First-principles data

LAK on r2SCAN geometries predicts that an O atom (bonded to 1 In, 1 Ga and 2 Zn; 2.78 Å from the defect) at interstitial H (charge -1; as H on metal; nearest metals Ga at 1.6 Å, Zn at 2.3 Å, Zn at 2.4 Å, Ga at 2.7 Å and Zn at 3.1 Å) in amorphous oxide with a metal composition of In:Ga:Zn = 1:3:2 (remark: such values missed their lab check; a learned potential made the glass; usually not the lowest form at this charge) has a ¹⁷O C_Q of -1.74 MHz. r2SCAN-D4//ωB97X-D3(BJ) predicts that the protolytic ligand substitution of In(CH<sub>3</sub>)<sub>3</sub>(g) with CH<sub>3</sub>C(O)OH(g) that produces In(CH<sub>3</sub>C(O)O)(CH<sub>3</sub>)<sub>2</sub>(g) and releases CH<sub>4</sub>(g) (remark: the same calculation in ωB97M-V missed its lab check on activation energies) has an activation enthalpy ΔH‡ at 298 K for the singlet pathway from isolated reactants of -49.8 kJ mol⁻¹.